DFT results

Within DFT (r2SCAN), GdNbO4 (space group I41/amd, #141) is found to have a largest on-site spin moment of 6.932 μB. La6P4TeSe (space group C2/m, #12) was studied in DFT (r2SCAN), where its ΔHf equals -1.95 eV per atom.